We ran HSE06 on Zn on Sn's site next to a vacancy of O in rutile SnO2 [P42/mnm] (charge +1, spin 1/2, about Cs symmetry, nucleus: Sn with 6 O at 1.99 to 2.17 Å, 2.17 Å from the atom with the most spin) and found that its Voronoi spin population of the atom is -0.006 electrons, its s contribution to the site's PAW-sphere spin magnetisation is -0.003 electrons, its p-projected spin magnetization within the atom's PAW sphere is -0.007 electrons, its d contribution to the site's PAW-sphere spin magnetisation is -0.003 electrons and its N$_f$↑ − N$_f$↓ in the atom's PAW sphere is 0.001 electrons.
When the band of the symmetric C-H stretch of CH3 bonded to N (one mode per cell) at the reacting site after the step SiMe3(NMe2) → SiMe3* + NMe2* on Mo(110) with a (2×1) half-layer of O in threefold hollows (1.1 nm² surface cell) is calculated with PBEsol (remark: not checked against measurements; the product may have lower forms), the surface-normal component of the infrared intensity per cell is 5.6 km/mol.
We ran PBE0-D3(BJ)//ωB97X-D3(BJ) on the gas-phase dissociation NbPhCl4 → NbPhCl3 + Cl (remark: not checked against measurements) and found that its 0 K bond dissociation energy is 3.12 eV.
We ran LAK on r2SCAN geometries on an O atom (bonded to 3 Ga at 1.85 to 1.94 Å) in a-InGaO (In:Ga = 1:2) (quenched structure 3, no defects) (remark: such values missed their lab check; a learned potential made the glass) and found that its ¹⁷O quadrupole coupling C_Q (eQV_zz/h) is 6.29 MHz.
We ran HSE06 at r2SCAN's lattice on Mg at the Al position paired with N at the O position in α-aluminum oxide [No. 167] (q = +1, point group C1) and found that its bond length r(N–O) in the defect centre is 1.415 Å and its mean separation of the defect's magnesium atom from 2 neighbouring oxygen atoms is 1.886 Å.
We ran r²SCAN on B at the Ga position in gallium(III) nitride (charge +1, C3v symmetry, local vibrational mode: the 6th highest of 6, 2-fold degenerate, in a phonon gap) and found that its mode kinetic energy fraction on N at 1.53 Å from the defect B atom (higher value of 2 such neighbors) is 0.21, its fractional contribution to the kinetic energy of the mode from one nitrogen atom located 1.54 Å from the defect boron is 0.20, its fraction of the mode's kinetic energy on an N atom 1.53 Å from the defect's B (smaller fraction of 2 such atoms) is 0.20 and its fractional contribution of the defect's boron atom to the kinetic energy of the mode is 0.20.
We ran harmonic transition-state theory on rev-vdW-DF2 on the reaction MoO2Cl2* → MoOCl2* + O* on Si-terminated tetragonal MoSi2(112) precovered with 7.3 H per nm² (1.24 nm² cell) (remark: this method missed its lab check on clean surfaces' barriers; the surface itself rearranges; the layer rearranges into a higher form than its reference, and a lower one may exist; an adsorbed state may be short-lived; it may split as it lands; may be too fast, as any rise to the separated fragments isn't counted) and found that its log10 k$_f$(200 °C) in s⁻¹ is 5.9, its log10 k$_f$(300 °C) in s⁻¹ is 7.2 and its log10 k$_f$(400 °C) in s⁻¹ is 8.1.
When a-InGaO (In:Ga = 1:1) (no defects introduced) is calculated with HSE06 on r2SCAN geometries (remark: such values missed their lab check, which had only other elements; a learned potential made the glass), the mean absolute ¹¹⁵In quadrupolar coupling constant C_Q averaged over 8 quenched samples is 226 MHz, the mean ¹¹⁵In NQCC magnitude (C_Q, lowest of 8 quenched configurations) is 203 MHz, the average magnitude of the ¹¹⁵In quadrupole coupling constant C_Q, highest of 8 melt-quenched structures is 240 MHz and the 1σ configurational spread of the mean ¹¹⁵In quadrupole coupling magnitude C_Q among 8 quenched configurations is 10 MHz.
We ran r2SCAN+rVV10 on a single Mn atom adsorbed at an A-type, square-microfaceted step of Hf(0001) (remark: this method missed its lab check on barriers; the search for paths was incomplete; a saddle lies slightly off the traced path; functionals disagree on its spin; the slab's magnetism may be an artefact) and found that its upper-terrace diffusion barrier (hopping) is 0.067 eV, its energy barrier for hops parallel to the step, at its lower edge is 0.433 eV, its step-edge crossing barrier for a downward hop, referenced to the adatom at the upper edge is 1.040 eV, its Ehrlich–Schwöbel barrier via hopping (saddle-point energy at the step minus that on the terrace) is 0.950 eV, its descent saddle-point energy for the exchange mechanism, relative to the upper-edge adsorption site is 1.050 eV and its excess energy of the exchange-descent transition state over the terrace-diffusion transition state is 0.961 eV.
We ran r²SCAN on an O atom (bonded to 3 Ga; 3.19 Å from the defect) at an O vacancy holding two H (charge +2; as one H on metal and a hydroxyl; the missing O was bonded to 3 Ga; nearest metals Ga at 1.8 Å, Ga at 2.1 Å, Ga at 2.1 Å, Ga at 3.1 Å and Ga at 3.6 Å) in amorphous In-Ga oxide (In:Ga = 1:5) (remark: not checked against measurements; a learned potential made the glass; without the cell's charged background, about 0.2 eV higher per unit of positive charge; with the core hole its sign may differ) and found that its ΔE$_B$(O 1s, initial state) with respect to the pristine-film O average is 0.59 eV and its initial-state O 1s core-level shift (CLS) from the same atom's binding energy in the pristine structure is 0.45 eV.
When the etch step (*N)SiF3 + HF(g) → *NH + SiF4(g) (HF breaking the last Si-N back bond; once the site has reacted with 2 HF) on amorphous Si3N4 with 4.3 NH2 and 4.3 NH per nm² (at the Si that starts bonded to F at 1.58, F at 1.58, F at 1.58 and N at 1.67 Å, whose 1.67 Å bond breaks, 1.16 nm² cell) is calculated with transition-state theory on r2SCAN+rVV10 (remark: this method missed its lab check on barriers; a higher saddle may lie on the way; its edge-sharing tetrahedra may be unusually reactive; one patch of a glass that a learned potential made; one site of one small amorphous model; the surface is metastable, as it has a lower form), the log10 of the reaction rate per free site in s⁻¹ from the gas phase at 1 Torr and 250 °C is -2.2, the log10 of the reaction rate per free site in s⁻¹ from the gas phase at 1 Torr and 600 °C is -0.4, the log10 of the rate constant in s⁻¹ for passage from the adsorbed state through the TS at 25 °C is -9.3, the log10 of the rate constant in s⁻¹ for passage from the adsorbed state through the TS at 250 °C is 0.1 and the log10 of the rate constant in s⁻¹ for passage from the adsorbed state through the TS at 600 °C is 5.1.
We ran RPBE//r2SCAN+rVV10 on the etch step (*N)(*O)2Si(NH2) + HCl(g) → (*N)(*O)2SiCl + NH3(g) (HCl replacing NH2) on amorphous Si$_2$N$_2$O surface bearing 1.7 NH$_2$ groups, 3.4 OH groups and 3.4 NH groups per square nanometer (1.18 nm² slab cell, reaction at the Si with starting bonds of 1.63 and 1.64 Å to O and 1.71 and 1.72 Å to N, of which the 1.71 Å one is cleaved) (remark: r2SCAN+rVV10 missed its lab check on barriers; a higher saddle may lie on the way; its edge-sharing tetrahedra may be unusually reactive; one patch of a glass that a learned potential made; one site of one small amorphous model; the saddle covers only a later part of the step; the saddle covers only part of the step; the surface is metastable, as it has a lower form) and found that its activation energy of the reverse reaction starting from the adsorbed products is 1.01 eV.
When the reaction OH* + HCOOH → O2CH* + H2O (surface group's replacement) on monoclinic HfO$_2$($\bar{1}$11) bearing 2.3 terminal OH and 2.3 bridging OH per nm² (hydroxylated) (cell area 1.31 nm²) is calculated with r2SCAN+rVV10 (remark: not checked against measurements), the E$_{rxn}$ (non-interacting reactants to non-interacting products) is -0.77 eV, the final-state energy with the by-product desorbed, referenced to the isolated reactants (best site found) is -1.09 eV, the E(adsorbed products before desorption) − E(separated reactants) is -1.82 eV and the volatile by-product desorption energy is 1.05 eV.
We ran LC-ωPBE on three-coordinated Si defect (2 × Si, 1 × O neighbors) near the interface of Si(001) with HfSiO$_4$ (0.7 Å into the Si from interface 1, the upper (001) face of Si against HfSiO4, total charge 0, reaction: among the atoms of Si• + HCl, a step that breaks O-Hf and O-H and forms Si-H and Si-Cl) (remark: one path at one site in one model; a more direct path may be much lower; not checked against measurements) and found that its backward barrier is 1.52 eV.
We ran r²SCAN on Sn at the Ga position paired with a Ga-site vacancy in IGZO [No. 10] (no cation disorder, net spin moment per supercell 2 μB in charge state 0 and 1 μB in charge state -1) (remark: one charge is never the lowest (negative U); the spin is unsure; such energies were too low in their lab check) and found that its classical (Franck-Condon) emission energy for radiative electron capture at charge 0 is 1.05 eV and its optical ionization energy (vertical) for hole detrapping from charge 0 is 0.74 eV.
We ran ωB97X-D3(BJ) on the reactant complex of the gas-phase protolysis Al(CH3CH(CH3)O)(CH3)2 + CH3CH2OH → Al(CH3CH(CH3)O)(CH3CH2O)(CH3) + CH4 (singlet spin state) and found that its entropy relative to the separated reactants at 298 K and 1 bar is -183.8 J/(mol K) and its overall charge on the first reactant's atoms by Hirshfeld (stockholder) partitioning is -0.28 e.
When the removal of one surface atom as In(g) on N-covered InP(110) at a coverage of 4.1 N atoms/nm², starting from the clean surface (1.47 nm² supercell) is calculated with r2SCAN+rVV10 (remark: not checked against measurements; a rebuilt layer, which a real surface needn't reach; an upper bound), the ΔE$_{rem}$ (minimum over sites found, any ligands supplied by the surface) is 3.73 eV.
We ran LDA on anatase TiO$_2$ with 4 Ti replaced by Sb and 1 Ti vacancy per 12 f.u. (lowest in energy of the arrangements tried, relaxed to σ$_{ij}$ = 0, P1 space group, ideal anatase frame with a ≤ b, one domain, fixed-strain response at 0 K) (remark: the same calculation in r2SCAN+rVV10 missed its lab check) and found that its relative permittivity ε$_r$ in the a direction from the D–E chord between ±1 MV/cm is 22.8, its field-induced polarization along a at 1 MV/cm (stiffer sense) is 1.93 μC/cm2, its a-axis stored energy density U at 1 MV/cm for the stiffer polarity is 0.96 J/cm³, its field-induced polarization along a at 1 MV/cm (softer sense) is 1.94 μC/cm2 and its energy storage density at 1 MV/cm along the a axis, in the softer sense is 0.97 J/cm³.
We ran r2SCAN on r2SCAN+rVV10 geometries on an N atom (bonded to 2 C and Ge; N-C 1.47 to 1.48 Å, N-Ge 1.89 Å) of intact adsorbed Ge(NMe2)4 on pristine Cu(111) (at a coverage of 1.14/nm²) (remark: the hole is probably overscreened in this small cell) and found that its QTAIM charge of N in the presence of the core hole, including the hole's charge is -1.17 e and its adsorbate Bader electron gain in the core-hole state (overstates charge transfer) is 0.44.
We ran r²SCAN on a Zn atom (bonded to 4 O; 3.70 Å from the defect) at an O vacancy holding two H (charge 0; as two H on metals; the missing O was bonded to 2 Ga and 2 Zn; nearest metals Zn at 1.9 Å, Ga at 2.0 Å, Ga at 2.1 Å, Zn at 2.4 Å and Zn at 3.4 Å) in non-crystalline In–Ga–Zn oxide with [In]:[Ga]:[Zn] = 1:3:2 (remark: not checked against measurements; a learned potential made the glass; with the core hole its sign may differ) and found that its ΔE$_B$(Zn 1s, initial state) with respect to the pristine-film Zn average is -0.08 eV and its initial-state Zn 1s core-level shift (CLS) from the same atom's binding energy in the pristine structure is -0.12 eV.
We ran HSE06 on Al at the Ge position paired with Al at the Ge position in argutite (germania) (charge 0, spin 1, about Cs symmetry, nucleus: Ge with 6 O at 1.83 to 1.97 Å, 1.97 Å from the atom with the most spin) (remark: the isotropic part lacks core polarization) and found that its ⁷³Ge principal hyperfine coupling constant of smallest magnitude is 3.93 MHz, its intermediate-magnitude principal value of the ⁷³Ge hyperfine tensor is 4.12 MHz and its principal ⁷³Ge HFCC of greatest magnitude is 4.48 MHz.
We ran ωB97M-V/C-PCM//B3LYP-D4 on the aqueous cleavage of the Si-N bond of Si(SiH3)3-NHSiH3 (a cluster model of silicon-rich nitride) by acid hydrolysis with H3O⁺ (extra explicit waters: 3, etchant: 1 M, mechanism: associative) (remark: this method missed its lab check; in ωB97M-V/SMD it lies below a neighboring minimum, so is no barrier from that side) and found that its Gibbs free energy of TS2 (Si–N bond cleavage with H transfer) relative to the separated reactants at 25 °C is 30.8 kJ mol⁻¹.
When the band of the symmetric C-H stretch of CH3 bonded to Si (3 modes per cell) at the reacting site after the step SiMe3(NMe2) → SiMe3* + NMe2* on bare hexagonal-structure La$_2$O$_3$(0001) slab (1.2 nm² surface cell) is calculated with rev-vdW-DF2 (remark: not checked against measurements; the product may have lower forms), the surface-normal component of the infrared intensity per cell is 3.5 km/mol.
When an O atom (bonded to 1 In, 1 Ga and 1 Zn; 3.91 Å from the defect) at interstitial H (charge -1; as a hydroxyl; nearest metals Ga at 2.4 Å, Zn at 2.5 Å, In at 2.6 Å, In at 2.8 Å and In at 2.9 Å) in non-crystalline In–Ga–Zn oxide with [In]:[Ga]:[Zn] = 3:1:1 is calculated with r²SCAN (remark: not checked against measurements; a learned potential made the glass; it may ionize in a larger cell; metals trap two of the electrons, and in HSE06 such forms are almost never as stable as charge +1; includes a lasting rearrangement of the glass; without the cell's charged background, about 0.2 eV higher per unit of positive charge; with the core hole its sign may differ), the ΔE$_B$(O 1s, initial state) with respect to the pristine-film O average is -0.88 eV and the initial-state O 1s core-level shift (CLS) from the same atom's binding energy in the pristine structure is 0.10 eV.
When an ordered monolayer of the alkyne C6H10 (R-C≡CH → RCC* + ½ H2, R = butyl) on bare RuAl(110) (3.19 molecules per nm², 2 per cell) is calculated with optB88-vdW on rev-vdW-DF2 geometries (remark: this kind of calculation missed its lab check; r2SCAN+rVV10's magnetism here may be an artefact; such changes were mostly too negative; noisy by about 0.05 eV), the Φ$_{coated}$ − Φ$_{uncoated}$ is -1.13 eV.
When Pb at the Al position in Al$_7$InN$_8$ [No. 8] (ordered alloy, Wyckoff position 2a, coordinated by 4 N at an average distance of 1.91 Å) is calculated with G0W0 from r2SCAN + r2SCAN relaxation energies (remark: spin-orbit coupling matters here, and is left out; the host's gap may be too narrow; not converged with the cell's size; not checked against measurements), the transition level ε(1+/0) measured from the VBM is 3.19 eV and the transition level ε(0/1-) measured from the VBM is 3.43 eV.
When P42/nmc tetragonal HfO$_2$, Tm on 6.25% of cation sites, compensating O vacancies on 1.56% of O sites (fully relaxed, single Hf$_{30}$Tm$_2$O$_{63}$ SQS) is calculated with PBEsol (remark: not checked against measurements), the orientationally averaged ε$_∞$ is 5.13.
We ran PBEsol on Al substituting for Si at the tetragonal WSi$_2$(110)/Ta-terminated WC-type TaN(0001) coincidence interface (1 solute per 0.71 nm², 4:9 surface unit cell match, twist angle 0.2°, TaN strain 3.1% and 2.3%) (remark: not checked against measurements; an idealized interface, with no sites tried inside the TaN) and found that its lowest segregation energy, referenced to a substitutional site in bulk WSi$_2$ (negative values favour segregation) is -0.17 eV.
When splitting of chemisorbed SiBrI into adsorbed SiBr and an iodine adatom on Si-terminated C54-type TiSi$_2$(111) is calculated with harmonic transition-state theory on rev-vdW-DF2 (remark: this method missed its lab check on barriers; no saddle, as the path falls straight to the products), the log10 k$_f$(200 °C) in s⁻¹ is 11.1, the log10 k$_f$(300 °C) in s⁻¹ is 11.4, the log10 k$_f$(400 °C) in s⁻¹ is 11.5 and the log10 of the reverse rate coefficient in s⁻¹ per surface site at 300 °C, for unit coverages of the reacting species is 10.1.
When gaseous GeHI3 (name: triiodogermane) is calculated with binary-encounter-Bethe (BEB) theory on G0W0 levels//ωB97X-D3(BJ) (remark: not checked against measurements), the total EI cross section (70 eV) is 19.9 Å², the total EI cross section (100 eV) is 18.0 Å², the total EI cross section (200 eV) is 12.9 Å², the total EI cross section (500 eV) is 6.99 Å² and the total EI cross section (1000 eV) is 4.10 Å².
We ran HSE06 on r2SCAN+rVV10 geometries on layered hexagonal AlN alloyed with Ca and Si (16.7% and 16.7% of the cation sublattice, respectively), flat layers imposed (epitaxial constraint: wurtzite-phase (0001), biaxial strain -2%, single quasirandom configuration, Al$_{32}$Ca$_8$Si$_8$N$_{48}$) (remark: not checked against measurements) and found that its relative energy with respect to the wurtzite film is 572.0 meV per formula unit.
When Al at the Ti position paired with an O-site vacancy in tetragonal STO [No. 140] (charge +2, spin 1/2, on the O site with 4 Sr and 2 Ti at a mean 2.49 Å, about C1 symmetry, nucleus: Sr with 11 O at 2.64 to 2.80 Å, 2.67 Å from the atom with the most spin) is calculated with DD-PBE0 on HSE06 geometries (remark: some of the distortion may be the host's own), the ⁸⁷Sr quadrupole coupling e²Qq/h is -23.5 MHz and the Voronoi spin population of the atom is -0.004 electrons.